compound & system & theory & remark & result \\
\hline
bare Pt(111) slab & surface Pt atom (bonded to 9 Pt, and to O of the adsorbate; 0.1 Å above the adsorbate-free surface's top heavy atom; one of 3 alike) beside the adsorbed product of the step MoO2Cl2 → MoOCl2* + O*, surface coverage 0.94 nm⁻² & RPBE ΔSCF on r²SCAN+rVV10 geometries & its lab check passed, but had no case like this; the program warned about the relaxation's electronic state; the product may have lower forms & BE(Pt 4f7/2) relative to the Fermi edge with single-line experimental calibration 71.24 eV; Pt 4f7/2 binding energy shift relative to the substrate peak 0.18 eV \\
bare Ru(0001) slab & Pt atom (in C2H6Pt; bonded to 2 C, and to 3 Ru of the surface) of reacted Pt(MeCp)Me3 (split into C2H6Pt (on Ru), C6H7 (on Ru) and CH3 (on Ru)), surface coverage 0.99 nm⁻² & PBEsol ΔSCF on r²SCAN+rVV10 geometries & its lab check passed, but had no case like this; its calibration, in a metal, may not carry over; other products may be lower; less sure for a transition metal in a compound & BE(Pt 4f7/2) relative to the Fermi edge with single-line experimental calibration 71.60 eV \\